Simulation summary

LAK on r²SCAN geometries predicts that a Ga atom (bonded to 4 O at 1.82 to 1.92 Å) in amorphous gallium zinc oxide with an atomic Ga:Zn ratio of 2:1 (no defects, quench #3) (remark: such values missed their lab check; a learned potential made the glass) has a quadrupole coupling C_Q of ⁷¹Ga of 21.5 MHz.

r²SCAN gives a Ga atom (bonded to 4 O; 3.78 Å from the defect) at an O vacancy holding one H (charge +1; as H on metal; the missing O was bonded to 3 Ga; nearest metals Ga at 1.7 Å, Ga at 1.8 Å, Ga at 2.6 Å, Ga at 3.3 Å and Ga at 3.4 Å) in amorphous gallium zinc oxide with an atomic Ga:Zn ratio of 5:1 (remark: such values missed their lab check; a learned potential made the glass; includes a lasting rearrangement of the glass) a quadrupole coupling C_Q of ⁷¹Ga of -20.7 MHz and a field-gradient asymmetry η of 0.65.

r²SCAN predicts that a Ga atom (bonded to 5 O; 3.96 Å from the defect) at an O vacancy (charge +2; the missing O was bonded to 3 Ga; nearest metals Ga at 1.6 Å, Ga at 2.3 Å, Ga at 3.0 Å, Ga at 3.2 Å and Ga at 3.3 Å) in a-InGaZnO (In:Ga:Zn = 1:4:1) (remark: such values missed their lab check; a learned potential made the glass; includes a lasting rearrangement of the glass) has a quadrupole coupling C_Q of ⁷¹Ga of -21.9 MHz and a field-gradient asymmetry η of 0.50.

HSE06 on r²SCAN geometries gives a Ga atom (bonded to 4 O; 3.61 Å from the defect) at an O vacancy with one H 2.2 Å away (charge -1; as H on metal; the missing O was bonded to 3 Ga; the metals nearest to the vacant site are Ga at 1.5 Å, Ga at 1.6 Å, Ga at 2.2 Å, In at 3.2 Å and Ga at 3.4 Å) in amorphous In-Ga oxide (In:Ga = 1:5) (remark: such values missed their lab check; a learned potential made the glass; metals trap two of the electrons, and in HSE06 such forms are almost never as stable as charge +1) a quadrupole coupling C_Q of ⁷¹Ga of 24.1 MHz.